First-principles data

Within GGA-PBE, La2Mg3Bi4 (P-3m1) is found to have a crystal density of 6.43 g/cm³, a decomposition energy (negative if stable) of 18 meV/atom and a cohesive energy of the solid of 3.14 eV per atom. Within r²SCAN, trigonal Ba7CaYFe (#164) is found to have a crystal density of 3.52 g/cm³ and a cohesive energy of the solid of 2.49 eV per atom. monoclinic Tl2Sn2Se3 (#15) was studied in r2SCAN+rVV10, where its crystal density equals 7.07 g/cm³, its decomposition energy (negative if stable) equals 9 meV/atom and its cohesive energy of the solid equals 3.27 eV per atom. Within GGA-PBE, Eu2SeS (R-3m) is found to have a crystal density of 6.45 g/cm³, a decomposition energy (negative if stable) of 7 meV/atom, a cohesive energy of the solid of 4.50 eV per atom and a D(EF) of 0.46 per eV per atom. Within r²SCAN, rhombohedral ZrNi4Cd (#166) is found to have a crystal density of 9.00 g/cm³, a decomposition energy (negative if stable) of 80 meV/atom, a cohesive energy of the solid of 4.49 eV per atom and a D(EF) of 0.75 per eV per atom. Fe2CoPdN (P4/mmm) was studied in r²SCAN, where its crystal density equals 8.66 g/cm³, its decomposition energy (negative if stable) equals 162 meV/atom, its cohesive energy of the solid equals 4.60 eV per atom and its D(EF) equals 0.39 per eV per atom. rhombohedral Pb2CrOsO6 (#148) was studied in r²SCAN, where its crystal density equals 10.29 g/cm³, its decomposition energy (negative if stable) equals 51 meV/atom and its cohesive energy of the solid equals 4.92 eV per atom. rhombohedral thallium bismuth disulfide (TlBiS2) (#166) was studied in r2SCAN+rVV10, where its crystal density equals 7.41 g/cm³, its decomposition energy (negative if stable) equals -21 meV/atom and its cohesive energy of the solid equals 3.26 eV per atom.